formula & space group & system & theory & result & observed \\
\hline
Ga4 In3 P3 Sb4 & R3m & - & r2SCAN & lattice constant a 4.261 Å; lattice constant c 73.72 Å; density 5.171 g/cm³; mean distance to the nearest neighbour 2.561 Å; shortest distance from P to its first shell of neighbours 2.366 Å; longest distance from P to its first shell of neighbours 2.592 Å & - \\
Ti3Co2PtSi3 & Cm & +1% uniaxial strain along [001] & r2SCAN & lattice constant a 13.07 Å; lattice constant b 3.841 Å; lattice constant c 5.414 Å; density 6.734 g/cm³; mean distance to the nearest neighbour 2.360 Å; shortest distance from Pt to its first shell of neighbours 2.449 Å & - \\
Ge1 O4 Zn2 & R-3 & -3% uniaxial strain along [0001] & HSE06 & lattice constant a 14.43 Å; lattice constant c 9.265 Å; density 4.783 g/cm³; mean distance to the nearest neighbour 1.802 Å; shortest distance from Zn to its first shell of neighbours 1.935 Å; longest distance from Zn to its first shell of neighbours 1.980 Å & unstrained Ge1 O4 Zn2 (R-3): a = 14.22, c = 9.48 Å, density 4.823 g/cm³ \\
Al5 B2 P7 & R3m & - & r2SCAN & lattice constant a 3.688 Å; lattice constant c 64.24 Å; density 2.458 g/cm³; mean distance to the nearest neighbour 2.199 Å; shortest distance from P to its first shell of neighbours 1.971 Å; longest distance from P to its first shell of neighbours 2.367 Å & - \\
Al2 Ru1 Ti1 & F-43m & - & HSE06 & lattice constant a 6.090 Å; density 5.967 g/cm³; mean distance to the nearest neighbour 2.637 Å; shortest distance from Ti to its first shell of neighbours 2.637 Å; longest distance from Ti to its first shell of neighbours 2.637 Å & - \\
Al5 Ir3 Pt2 & P4/mmm & - & r2SCAN & lattice constant a 2.930 Å; lattice constant c 16.14 Å; density 13.21 g/cm³; mean distance to the nearest neighbour 2.616 Å; shortest distance from Pt to its first shell of neighbours 2.664 Å; longest distance from Pt to its first shell of neighbours 3.349 Å & - \\
face-centered cubic Ru & - & -1% biaxial strain in the (111) plane & r2SCAN & lattice constant a 3.767 Å; density 12.56 g/cm³; mean distance to the nearest neighbour 2.650 Å; shortest distance from Ru to its first shell of neighbours 2.650 Å; longest distance from Ru to its first shell of neighbours 2.677 Å; strain normal to the (111) plane 0.535 % & unstrained Ru (hexagonal, P63/mmc): density 12.4 g/cm³ \\
Hf1 O8 Zr3 & I-42m & - & r2SCAN & lattice constant a 5.081 Å; lattice constant c 10.43 Å; density 7.158 g/cm³; mean distance to the nearest neighbour 2.064 Å; shortest distance from O to its first shell of neighbours 2.048 Å; longest distance from O to its first shell of neighbours 2.086 Å & - \\